Simulation summary

Q: What does DFT (PBEsol) give for diffusion of the pair of substitutional Cl and a vacancy on Si sites along the coincidence interface of tetragonal MoSi2(110) with β-Si3N4(0001) (matched at 3:1 surface cells, rotated by 29.9°, Si3N4 strained by 3.1% and 2.8%) (remark: the same calculation in r2SCAN missed its lab check; an idealized interface)?
A: The segregation energy from the same defect in bulk MoSi2 (negative if bound) is -2.06 eV.

Q: What does DFT (PBEsol) give for diffusion of the pair of substitutional Ta and a vacancy on Si sites along the (211) twin boundary in C11b MoSi2 (remark: not checked against measurements; may be too low, as the bulk's cell is small)?
A: The segregation energy from the same defect in bulk MoSi2 (negative if bound) is -2.91 eV.